ordered SrSe0.25Te0.75 (Cmmm) (uniaxial ε_[100] = +2.4%, ε⊥ = 0) was studied in DSH, where its computed smallest direct gap equals 2.954 eV.
Within evGW0@r2SCAN, Ag2 Li1 Sb1 Se4 (I-4) is found to have a computed smallest direct gap of 1.273 eV.
MnZrO3 (R3c) (+1.5% biaxial strain in the (0001) plane, other dimensions held) was studied in DFT-PBEsol, where its computed smallest direct gap equals 1.942 eV.
A freestanding sheet of indium(II) selenide was studied in HSE06@PBE, where its computed smallest direct gap equals 2.265 eV.
Within HSE06+D3, Br3 O1 V1 (Aem2) is found to have a computed smallest direct gap of 3.366 eV.
Hf4SnS9Se (P3m1) (at 6 GPa) was studied in PBEsol0, where its computed smallest direct gap equals 2.821 eV.
Se4 Te1 Zr1 (C2/m) was studied in rev-vdW-DF2, where its computed smallest direct gap equals 0.486 eV.
B3 N2 P1 (Fmm2) (at a pressure of 3 GPa) was studied in DFT-r2SCAN (remark: doubtful: the gap is so narrow that the bands may be crossed or inverted), where its computed smallest direct gap equals 0.481 eV.
Within optB88-vdW, C2H8Cl2N4Se2Zn (P-1) is found to have a computed smallest direct gap of 3.385 eV.
Within r2SCAN+D4, C6H6IN (P21/m) is found to have a computed smallest direct gap of 3.821 eV.
reidite (ZrSiO4) (I41/a) (+1.5% biaxial strain in the (110) plane) was studied in CAM-B3LYP, where its computed smallest direct gap equals 9.427 eV.
Li2BrI (P4/mmm) was studied in DFT-HSE06, where its computed smallest direct gap equals 5.585 eV.
Bi1 In1 Te3 (R3m) was studied in HSE06+D3, where its computed smallest direct gap equals 1.251 eV.
Within HISS, CS2 (P42/mnm) is found to have a computed smallest direct gap of 4.432 eV.
elemental fluorine (Cmce) (at a pressure of 8 GPa) was studied in B3LYP, where its computed smallest direct gap equals 6.210 eV.
Within DFT-HSE06, strontium metatantalate (C2/m) (under biaxial strain of +0.5% in the (100) plane) is found to have a computed smallest direct gap of 5.729 eV, a hole mass (harmonic mean over directions) of 1.251 m_e, an energy relative to the unstrained cell of 0.367 meV/atom and a mean in-plane stress, positive in tension of 0.999 GPa. In experiments on unstrained SrTa2O6 (orthorhombic, Pnma), the band gap is 4.4 eV.